Calculated properties

compound  case  method  remark  result
clean Ag(111)  reaction H2O → OH* + H* (dissociative adsorption), 1.15 nm² surface cell  r2SCAN+rVV10  not checked against measurements  energy of adsorption before reaction, with negative values for bound states -0.35 eV; E_rxn (product vs. separated reactants) 0.82 eV; reaction energy for the lowest-energy site found, from separated reactants to product 0.35 eV
(0001)-oriented β-Si₃N₄ with a mixed surface termination of Cl (6.0 per nm²) and NH (6.0 per nm²)  etch step (*N)2(*NH)SiCl + Cl2(g) → (*N)(*NH)SiCl2 + *NCl (Cl2 breaking the Si-N back bond (to *N)), 1.50 nm² surface cell  r2SCAN+rVV10  not checked against measurements  energy of adsorption before the reaction step (negative if bound) -0.19 eV; product energy with respect to the separated reactants 2.81 eV
fivefold-coordinated site on GaF₃(011̄2)  ligand transfer F* + HCOOH → HCOO* + HF, which hands HCOO to a top Ga atom (originally bonded to 5 F), 2.01 nm² surface cell  r2SCAN+rVV10  not checked against measurements  energy of adsorption before the reaction step (negative if bound) -1.96 eV; reaction energy from the separated reactants to the separated products -1.15 eV; energy of reaction from the isolated reactants to the adsorbed products, without desorption -2.62 eV; E_des of the gaseous product 1.48 eV
clean Cu(111)  reaction Cu(acac)2 → Cu(acac)* + acac* (dissociative adsorption), 0.88 nm² surface cell  r2SCAN+rVV10  not checked against measurements; a bond of the adsorbed molecule has already changed  energy of adsorption before reaction, with negative values for bound states -1.91 eV
H-saturated Si(100)-2×1 (two H per dimer, one on each Si)  reaction Si-H* + LaCp3 → Si-La(C5H5)2* + CpH (ligand exchange on a hydrogen-ended surface), 1.18 nm² supercell  HSE06-D3(BJ)//r2SCAN+rVV10  not checked against measurements  energy change on reactant adsorption (adsorbed minus separated) -0.94 eV; reaction energy from separated reactants to separated products 0.75 eV; reaction energy ΔE at the best site sampled, with reactants and products at infinite separation 0.45 eV; E(adsorbed products before desorption) − E(separated reactants) 0.08 eV; gaseous product desorption energy 0.67 eV
clean GaAs(110) surface  reaction Te(C2H5)2(g) → TeC2H5* + C2H5* (dissociative adsorption; TeC2H5 goes to the Ga atom and C2H5 to the As atom) at two bonded surface atoms (bare Ga and bare As), 1.35 nm² surface cell  r2SCAN+rVV10  not checked against measurements  energy of adsorption before reaction, with negative values for bound states -1.41 eV; E_rxn (product vs. separated reactants) -1.58 eV
SiO₂(101) surface (α-cristobalite) bearing 4.9 OH/nm² as single silanols  reaction O-H* + Ni(dmap)2 → O-Ni(dmap)* + Hdmap (first ligand exchange; dmap = 1-dimethylamino-2-propoxo), 1.63 nm² surface cell  HSE06-D3(BJ)//r2SCAN+rVV10  not checked against measurements  energy of adsorption before reaction, with negative values for bound states -1.85 eV; reaction energy from separated reactants to separated products -0.50 eV; overall reaction energy at the best site found, separated reactants to separated products -0.71 eV; energy of reaction from isolated reactants to adsorbed products, before any product desorbs -1.91 eV; product desorption energy 1.42 eV
hydroxylated m-HfO₂(1̄11) (2.3 terminal OH nm⁻², 2.3 bridging OH nm⁻²)  reaction O-Ta(NMe2)4* + H2O → O-Ta(NMe2)3(OH)* + HNMe2 (co-reactant's ligand exchange; following O-H* + Ta(NMe2)5 → O-Ta(NMe2)4* + HNMe2; the grafted Ta is bonded to one O and one OH of the surface), 1.31 nm² surface cell  HSE06-D3(BJ)//r2SCAN+rVV10  not checked against measurements  energy of adsorption before reaction, with negative values for bound states -0.97 eV; reaction energy from separated reactants to separated products -1.20 eV; overall reaction energy at the best site found, separated reactants to separated products -1.53 eV; energy of reaction from isolated reactants to adsorbed products, before any product desorbs -0.30 eV
bare InAs(110)  etch step *InF + F2(g) → *InF-F + F (on 1 As), where F is shared with In (F2 splitting its F-F bond; once the site has reacted with 1 F2), 1.57 nm² cell  RPBE//r2SCAN+rVV10  not checked against measurements  energy of adsorption before the reaction step (negative if bound) -0.01 eV; product energy with respect to the separated reactants -4.91 eV
hydroxylated anatase-phase TiO₂ (001), terminal OH site density 4.7 per nm²  reaction O-H* + AlMe2(OiPr) → O-AlMe(OiPr)* + CH4 (first ligand exchange), 1.28 nm² surface cell  r2SCAN+rVV10  not checked against measurements  energy of adsorption before reaction, with negative values for bound states -2.35 eV; reaction energy from separated reactants to separated products -3.06 eV; overall reaction energy at the best site found, separated reactants to separated products -3.57 eV; energy of reaction from isolated reactants to adsorbed products, before any product desorbs -3.24 eV; product desorption energy 0.17 eV
4H-SiC(0001) surface with each topmost Si atom terminated by one H atom  etch step (*C)Si(OH)3 + H2O(g) → *CH + Si(OH)4(g) (H2O breaking the last Si-C back bond; once the site has reacted with 2 H2O), 0.98 nm² surface cell  HSE06-D3(BJ)//r2SCAN+rVV10 with a ωB97M-V cluster correction  not checked against measurements; on the hexagonally stacked one of this polytype's two terraces  energy change on adsorption of the intact reactant (negative if bound) -0.53 eV
H/InN(0001̄)  reaction GaCl(g) + H* → GaHCl* (insertion in a surface bond) at a surface N atom, θ_H = 0.75 ML, cell area 1.30 nm²  HSE06-D3(BJ)//r2SCAN+rVV10  not checked against measurements  energy of adsorption before reaction, with negative values for bound states -1.88 eV; E_rxn (product vs. separated reactants) -0.87 eV